Crystal; Symmetry; Functional; Computed band gap [eV]
Rb2As3; Fmmm; r2SCAN+rVV10; 0.6
CaBe2N2; I4/mcm; HSE06 hybrid DFT; 3.7
ordered BiOBr0.5Cl0.5; P4mm; DD-r2SCANH with spin-orbit coupling; 3.4
EuCO3; Pnma; HSE06 hybrid DFT; 2.6